Calculated properties

DFT (LDA) run on AgRbF3 (I4/mcm), Ba atom occupying a Rb lattice site (Ba_Rb), sublattice concentration 1/6 (remark: doubtful: it includes the strain energy of another functional's geometry) finished: substitutional energy = -4.07 eV
DFT (r2SCAN) run on Hg3CdTe4 (Pmm2), Li atom occupying a Hg lattice site (Li_Hg) (site 1 of 4), sublattice concentration 1/12 (remark: doubtful) finished: substitutional energy = -1.03 eV
DFT (PBEsol) run on L12 TiPt3 (Pm-3m), Ag substituting for Pt, 1 in 24 finished: substitutional energy = 1.44 eV
DFT (r2SCAN) run on Cs2HgS2 (P21/c), Al substituting for Hg, 1 in 6 (remark: doubtful: it includes the strain energy of another functional's geometry) finished: substitutional energy = 0.55 eV
PET-MAD-S 1.6 (machine-learned potential) run on CuGaS2 (R-3m), Hg substituting for Ga, 1 in 7 finished: substitutional energy = 1.41 eV
PBE+D3 run on zinc blende aluminum monophosphide (F-43m), Se atom occupying a P lattice site (Se_P), sublattice concentration 1/16 (remark: doubtful: it includes the strain energy of another functional's geometry) finished: substitutional energy = 0.54 eV
MACE-MPA-0 (machine-learned potential) run on beta-trisilicon tetranitride (P63/m), S atom occupying a N lattice site (S_N) (site 1 of 2), sublattice concentration 1/16 finished: substitutional energy = 3.23 eV
DFT (PBE) run on Ga2OSTe (Imm2), As atom occupying a Te lattice site (As_Te) (site 2 of 2), sublattice concentration 1/6 (remark: doubtful: it includes the strain energy of another functional's geometry) finished: substitutional energy = 1.24 eV
PET-MAD-S 1.6 (machine-learned potential) run on Mo2WNbS8 (P1), As atom occupying a S lattice site (As_S) (site 5 of 8), sublattice concentration 1/24 (remark: doubtful: it includes the strain energy of another functional's geometry) finished: substitutional energy = 1.54 eV
DFT (PBEsol) run on TiNbS4 (Cmmm), P substituting for S (next to 2 Nb and 1 Ti), 1 in 16 finished: substitutional energy = 1.40 eV
PET-OMat-S (machine-learned potential) run on SnGeO4 (Cmmm), Sb atom occupying a Ge lattice site (Sb_Ge), sublattice concentration 1/4 finished: substitutional energy = 1.02 eV
DFT (PBEsol) run on magnesium scandium selenide (I41/amd), Bi atom occupying a Mg lattice site (Bi_Mg), sublattice concentration 1/4 finished: substitutional energy = 3.09 eV
AM05 run on GeSi11 (P1), B atom occupying a Si lattice site (B_Si) (site 4 of 6), sublattice concentration 1/33 (remark: doubtful: it includes the strain energy of another functional's geometry) finished: substitutional energy = 0.71 eV
PBEsol+D3(BJ) run on rhombohedral diantimony tritelluride, Cd atom occupying a Sb lattice site (Cd_Sb), sublattice concentration 1/14 (remark: doubtful: it includes the strain energy of another functional's geometry) finished: substitutional energy = -0.08 eV
DFT (r2SCAN) run on Al4RhRu3 (Im-3m), Cu atom occupying a Rh lattice site (Cu_Rh), sublattice concentration 1/4 finished: substitutional energy = 1.28 eV
DFT (LDA) run on AlZr2N MAX phase, In atom occupying an Al lattice site (In_Al), sublattice concentration 1/8 (remark: doubtful: it includes the strain energy of another functional's geometry) finished: substitutional energy = 0.00 eV
DFT (PBEsol) run on AlB2N3 (I-4m2), Ge atom occupying an Al lattice site (Ge_Al), sublattice concentration 1/5 finished: substitutional energy = 4.68 eV
PET-OMat-S (machine-learned potential) run on wurtzite gallium mononitride, Pb atom occupying a Ga lattice site (Pb_Ga), sublattice concentration 1/18 finished: substitutional energy = 3.76 eV
DFT (PBE) run on CuAl (R-3m), Ga atom occupying an Al lattice site (Ga_Al), sublattice concentration 1/16 (remark: doubtful: it includes the strain energy of another functional's geometry) finished: substitutional energy = 0.23 eV
SevenNet-0+D3(BJ) (machine-learned potential) run on α-aluminum(III) oxide (R-3c), F atom occupying an O lattice site (F_O), sublattice concentration 1/24 finished: substitutional energy = 1.64 eV
DFT (r2SCAN) run on In2PAs (P1), S atom occupying a P lattice site (S_P) (site 3 of 3), sublattice concentration 1/6 finished: substitutional energy = 0.03 eV
SevenNet-l3i5 (machine-learned potential) run on AsSbSe3 (Pnma), Si substituting for Sb, 1 in 8 (remark: doubtful: it includes the strain energy of another functional's geometry) finished: substitutional energy = 0.43 eV
PBE+D3 run on Sb2As2Se3Te3 (Cm), P substituting for Se (site 1 of 3), 1 in 9 (remark: doubtful: it includes the strain energy of another functional's geometry) finished: substitutional energy = 1.11 eV
DFT (PBEsol) run on SiS2, Se substituting for S in a sheet, 1 in 24 finished: substitutional energy = 0.44 eV